Computed values

An O atom (bonded to 1 Ga and 2 Zn; 3.25 Å from the defect) at an O vacancy holding one H (charge -1; as H on metal; the missing O was bonded to 1 In and 2 Ga; nearest metals Ga at 1.6 Å, In at 2.1 Å, Ga at 2.5 Å, Zn at 3.4 Å and In at 3.5 Å) in InGaZnO4 in a low-density amorphous state at 5.53 g/cm³ was studied in r2SCAN meta-GGA (remark: not checked against measurements; a learned potential made the glass; metals trap two of the electrons, and in HSE06 such forms are almost never as stable as charge +1; includes a lasting rearrangement of the glass; without the cell's charged background, about 0.2 eV higher per unit of positive charge; with the core hole its sign may differ), where its O 1s binding energy shift in the initial-state approximation, relative to the O mean in the pristine film equals -0.34 eV and its initial-state chemical shift of the O 1s XPS binding energy from the same atom's defect-free value equals -0.16 eV.